Computed values

* V_N–O complex near the Al$_2$SiO$_5$/GaN(0001) interface, distance from interface 1 1.5 Å, within GaN, (0001) Ga-face in contact with Al$_2$SiO$_5$: HSE06 hybrid DFT (remark: one site in one model; the defect moves or rebonds away from this site; includes a wider rearrangement of the stack; not checked against measurements) ΔE$_{rxn}$ for passivation at E$_F$ = (E$_C$ + E$_V$)/2 of GaN (molecular O$_2$ reservoir, negative = exothermic) -2.98 eV, passivation reaction energy (negative if exothermic) from H2O, releasing H2 (Fermi level at mid-gap of GaN) -0.37 eV
* an N vacancy with added O near the interface of Si3N4 on the polar faces of Al0.25Ga0.75N, 1.4 Å into the Al0.25Ga0.75N from interface 1, the metal face, (0001), of Al0.25Ga0.75N against Si3N4: HISS (remark: one site in one model; not checked against measurements) ΔE$_{rxn}$ for passivation at E$_F$ = (E$_C$ + E$_V$)/2 of Al$_{0.25}$Ga$_{0.75}$N (molecular O$_2$ reservoir, negative = exothermic) -5.53 eV, passivation reaction energy (negative if exothermic) from H2O, releasing H2 (Fermi level at mid-gap of Al0.25Ga0.75N) -2.77 eV
* Si dangling bond (backed by three O) with added O near the interface of SiO2 on Si0.75Ge0.25(110) strained to Si, 4.3 Å deep in a-SiO$_2$, measured from interface 2: HSE06 hybrid DFT (remark: one site in one model; the site was built around H, so may be tight; a lower structure may be missing; not checked against measurements) ΔE$_{rxn}$ for passivation at E$_F$ = (E$_C$ + E$_V$)/2 of Si$_{0.75}$Ge$_{0.25}$ (molecular O$_2$ reservoir, negative = exothermic) -2.84 eV, passivation reaction energy (negative if exothermic) from H2O, releasing H2 (Fermi level at mid-gap of Si0.75Ge0.25) -0.23 eV
* Si dangling bond (backed by two Si and one O) with added O near the interface of Al2O3 on Si(001), 0.6 Å from the bottom Al$_2$O$_3$/Si(001) interface (interface 2), on the Si side: HISS (remark: one site in one model; the site was built around H, so may be tight; a lower structure may be missing; the passivant also bonds to other atoms; not checked against measurements) energy change on passivation, with atoms exchanged with O$_2$ molecules and the Fermi level at the centre of the silicon band gap (negative if energy is released) -5.08 eV, H$_2$O-based passivation reaction energy with H$_2$ by-product (negative if exothermic), Fermi energy at mid-gap of silicon -2.32 eV